Calculated properties

DFT-r2SCAN run on Ba2TiNbS6 (space group P-3m1) (remark: doubtful: the cell and its end members may not have kept one structure) finished: BaTiS3–BaNbS3 mixing energy (P63/mmc endmembers as reference) = -20.64 meV/atom